Calculated properties

compound, case, method, remark, mean polar displacement of Ti along a [Å], mean polar displacement of Ti along b [Å], mean polar displacement of Ti along c [Å]
(111) superlattice composed of the perovskites BaTiO₃ and BaSnO₃, "repeated bilayers of 3 and 1 cation planes, free of stress, C2 symmetry, pseudocubic axes a, b, c from shortest to longest", DFT-PBEsol, not checked against measurements; functionals disagree on whether it's polar, 0.000, 0.062, 0.062
"TiO₂ in the rutile structure with Ti partially replaced by Mg and Sb (1 and 2, respectively, in 16 formula units)", "lowest in energy of the arrangements tried, relaxed to σ_ij = 0, Cm space group, indexed on the ideal rutile cell with a ≤ b", r2SCAN+rVV10, not checked against measurements; the rutile cell can't hold a distortion that may lower it; functionals disagree on whether it's polar; its symmetry isn't settled; undoped rutile TiO2 comes out much too soft; includes local shifts around the defects, 0.012, 0.012, 0.000
Dy-doped rutile TiO₂ with 1 Dy replacing Ti and 1 interstitial H per 16 formula units, "lowest-energy config. found, stress = 0, SG P1, ideal rutile axes, a ≤ b", DFT-PBEsol, not checked against measurements; the rutile cell can't hold a distortion that may lower it; undoped rutile TiO2 comes out much too soft; includes local shifts around the defects, 0.018, 0.022, 0.042